First-principles data

| crystal | space group | system | functional | remark | result |
|---|---|---|---|---|---|
| HgZn2S3 | R3 | neutral Hg vacancy (site 2 of 2), 24-atom cell, from the pure elements | MS2 | doubtful: it includes the strain energy of another functional's geometry | formation enthalpy 2.73 eV |
| V-Cr-Ru compound V6CrRu | P4/mmm | - | r²SCAN | - | mean atomic volume 12.9 Å³ per atom |